At the PBEsol level, a (0001)-oriented lutetium oxyfluoride surface (R-3m, no. 166) (d_slab = 18.6 Å) shows an ionization energy of 6.5 eV. At the PBE level, a neutral Mg vacancy (site 2 of 2) in Mg2SnSiN4 (I-4) (32-atom cell, from the pure elements) shows a formation energy of 5.3 eV. According to PBEsol+D3(BJ), a neutral As-on-Bi antisite defect in Ga2AsBi (P-4m2, no. 115) (32-atom supercell, elemental reference states) (remark: doubtful: it includes the strain energy of another functional's geometry) has a formation energy of -0.5 eV. At the PET-OMAD-S (machine-learned potential) level, Au2Ge2Te5 (P-3m1, no. 164) (remark: doubtful: the cell is unstable against strain in DFT) shows an elastic constant C44 of 30.09 GPa. At the PBEsol level, TaNb3P4 (Pmm2) shows a density of states within about 0.4 eV of the Fermi level of 0.317 states/eV per atom. According to PBEsol, a neutral Li interstitial in Na3AuS2 (R-3c) (24-atom cell) has a largest shift of a host atom of 0.398 Å. According to EAM (force field), a (10-10)-oriented W2Ta surface (P-3m1, no. 164) (d_slab = 11.8 Å) has a surface energy of 2.8 J/m². According to r²SCAN, a (11-20)-oriented Ga2PSb surface (P3m1, no. 156) (d_slab = 8.1 Å) has a calculated smallest direct gap of 1.583 eV.